Task: estimate the SCAN result for Sc_Te (site 1 of 3) in monoclinic As2Te3 (1 of 18 replaced) (remark: doubtful: it includes the strain energy of another functional's geometry).
Answer: substitution energy -0.73 eV

Task: estimate the r2SCAN result for neutral Vac_Ir in As1 Ir1 O1 Y1 (space group P4/nmm) (pure-element reservoirs, 32-atom supercell).
Answer: formation energy 0.20 eV